* Br₅CuTl (C2/c, no. 15): r2SCAN+rVV10 hole band mass in a direction inclined at 3° to [001] 0.34 m0, effective mass of holes in the b direction 1.4 m0, hole eff. mass (3° from bc-plane normal) 3.5 m0
* Na2Al2Se3S (C2): r2SCAN+rVV10 hole mass 24° off [101] 0.84 m0, hole mass 11° off [10−1] 1.3 m0, effective mass of holes in the b direction 1.8 m0
* Bi₃Ca₂Mg₂ (C2/m, no. 12): r2SCAN+rVV10 effective mass of holes in the b direction 0.14 m0, hole band mass in a direction inclined at 5° to [001] 0.75 m0, hole eff. mass (5° from bc-plane normal) 2.1 m0
* CuK₅O₂Po (P4/mmm, no. 123): r2SCAN+rVV10 in-plane (ab) hole effective mass 4.0 m0, c-axis hole effective mass 13 m0
* LiP (P21/c): r²SCAN hole band mass in a direction inclined at 6° to [001] 0.37 m0, effective mass of holes in the b direction 0.47 m0, hole eff. mass (6° from bc-plane normal) 3.8 m0
* Au₃BaCsH₆ (R3, no. 146): r²SCAN in-plane (ab) hole effective mass 6.0 m0, c-axis hole effective mass 3.8 m0
* Cl₆HfSn (P-31c, no. 163): r2SCAN+rVV10 in-plane (ab) hole effective mass 4.1 m0, c-axis hole effective mass 3.1 m0
* Sr2MoO4 (Pbca): r2SCAN+U a-axis hole mass mh,a 1.1 m0, c-axis hole effective mass 1.2 m0
* PtS₄Ti (P2/m, no. 10): r2SCAN+rVV10 hole mass 9° off [101] 0.98 m0, effective mass of holes in the b direction 1.4 m0, hole mass 10° off [10−1] 1.5 m0
* Cr₃CsO₈ (Pnma, no. 62): r2SCAN+U effective mass of holes in the b direction 10 m0
* Li4FeW2SbO12 (P1): r2SCAN+U hole mass 2° off [110] 1.9 m0, hole mass 5° off [1−10] 8.1 m0
* As₂SrZn₂ (Pnma, no. 62): r²SCAN a-axis hole mass mh,a 0.47 m0, effective mass of holes in the b direction 0.69 m0, c-axis hole effective mass 1.2 m0
* BaY4Si3O13 (P63): r²SCAN c-axis hole effective mass 2.1 m0
* AsSe₄Y (P-1, no. 2): r2SCAN+rVV10 mh* (6° from b) 0.60 m0, hole band mass in a direction inclined at 10° to [001] 3.8 m0, hole eff. mass (10° from bc-plane normal) 8.1 m0
* CaCl₈PbSn₂ (P-1, no. 2): r2SCAN+rVV10 hole mass 13° off [1−10] 1.1 m0, hole effective mass at 11° from the normal to the ab plane 1.4 m0, hole mass 15° off [110] 4.7 m0
* RbMn(NO2)3 (R3): r2SCAN+U in-plane (ab) hole effective mass 7.3 m0, c-axis hole effective mass 4.9 m0